Calculated properties

When a bilayer of BiTeI (I-Bi-Te from the bottom) on BiTeI (Te-Bi-I from the bottom) with its upper layer shifted 7/12 of the cell's long diagonal from AbC CaB stacking (sites lettered from the bottom, anions upper-case, AbC AbC at 1/3) is calculated with r2SCAN+rVV10 (remark: not checked against measurements), the relative energy with respect to AbC AbC stacking is 11.86 meV per unit cell and the interlayer distance between facing atomic planes is 3.450 Å.
We ran r2SCAN+rVV10 on a bilayer of BiTeBr (Te-Bi-Br from the bottom) with its upper layer shifted 5/12 of the cell's long diagonal from AbC CaB stacking (sites lettered from the bottom, anions upper-case, AbC AbC at 1/3) (remark: not checked against measurements) and found that its relative energy with respect to AbC AbC stacking is 12.04 meV per unit cell, its interlayer distance between facing atomic planes is 3.235 Å and its electrostatic potential difference (vacuum above minus vacuum below) is -1590.7 mV.